When phosphorus at an interstitial site (P_i) in zinc-blende boron nitride (in the q = +1 charge state) is calculated with GGA-PBEsol, the shortest P–B interatomic distance is 1.89 Å and the k_stretch(P–B) for the nearest B is 12.6 eV/Å².